DFT results

Crystal & Space group & Method & Calculated density [g/cm^3] & Formation energy with respect to competing phases [meV/atom] & E$_{coh}$ [eV per atom] & DOS at E$_{F}$ [per eV per atom] \\
\hline
Cu$_{3}$Ge (copper germanide) & P6$_{3}$/mmc & DFT-r2SCAN & 8.83 & 19 & 3.87 & 0.25 \\